[hybrid DFT (HSE06)] tetragonal Ga₂SbTe₄ [I4/m, no. 87]: computed VBM–CBM gap = 0.00 eV